We ran LAK on r²SCAN geometries on an In atom (bonded to 5 O; to 6 O without the defect; 3.66 Å from the defect) at interstitial H (charge -1; as a hydroxyl; nearest metals Zn at 2.5 Å, In at 2.5 Å, In at 2.6 Å, Zn at 2.6 Å and In at 3.6 Å) in underdense amorphous InGaZnO4 of density 5.24 g/cm³ (remark: such values missed their lab check, which had only other elements; a learned potential made the glass; metals trap two of the electrons, and in HSE06 such forms are almost never as stable as charge +1; includes a lasting rearrangement of the glass) and found that its quadrupole coupling C_Q of ¹¹⁵In is 213 MHz.